Computed values

1. bare NiSi(010), in the setting Pnma, whose b is the shortest axis, surface Si atom (bonded to 4 Ni and Si, and to Cl of the adsorbate; 0.1 Å above the adsorbate-free surface's top heavy atom) beside reacted ClF3 (split into Cl (on Si) and 3 × F (on Si)), coverage 0.89 per nm²: r²SCAN+rVV10 (remark: the thin slab distorts; the surface is metastable, as it has a lower form; other products may be lower) d_min(Si–Ni) 2.26 Å, distance from Si to its farthest bonded Ni neighbor 2.43 Å, bonded Si–Si distance 2.48 Å, distance from surface Si to the bonded Cl atom of the adsorbate 2.06 Å
2. single oxygen atom adsorbed on a suspended BiOCl monolayer: r²SCAN+rVV10 (remark: the same atoms are lower as another defect; such values missed their lab check) (0/−1) level relative to the valence band maximum 1.44 eV, (0/−1) level's depth below the conduction band minimum 1.76 eV, vacuum-referenced (0/-1) charge transition level -6.27 eV, (−1/−2) level relative to the valence band maximum 2.03 eV, (−1/−2) level's depth below the conduction band minimum 1.17 eV, vacuum-referenced (-1/-2) charge transition level -5.68 eV
3. substitutional Mo at a top-layer Al site of the Al/Ir-terminated IrAl(110) surface: RPBE on rescaled rev-vdW-DF2 geometries (remark: the same calculation in rev-vdW-DF2 missed its lab check on pure metals) E_sub (Mo replacing Al, solid Mo and Al as references) 2.24 eV, segregation energy relative to the equivalent site 4.4 Å below the surface (negative if this site is favored) -1.07 eV
4. first intermediate species in the splitting of the Ta–O linkage of TaO(OH)2–OTaO(OH)2 (a molecular cluster model of Ta2O5) by H3PO4 attack in water, 3 further explicit waters, etchant at 1 mol/L, a path on which the metal first binds the new group; at this point: with the bond whole and a new group other than water on the metal: B3LYP-D4/C-PCM distance between the central Ta and the leaving O 1.936 Å